DFT results

According to RPBE, the bcc Mo Σ11 (332)[1-10] symmetric tilt grain boundary containing Sb (solute coverage of one atom per 0.93 nm²) (remark: only its sign in r2SCAN was checked against measurements) has an effect of solute on work of separation, per solute atom, Rice-Wang (positive = cohesion-enhancing, negative = embrittling), ground-state solute site on either fracture surface of -2.37 eV.